Calculated properties

[r2SCAN meta-GGA] intermetallic ZrPt6Cu [P4/mmm]: shortest Pt–Cu bond length = 2.74 Å, NN Pt–Pt separation = 2.74 Å, shortest Zr–Pt bond length = 2.80 Å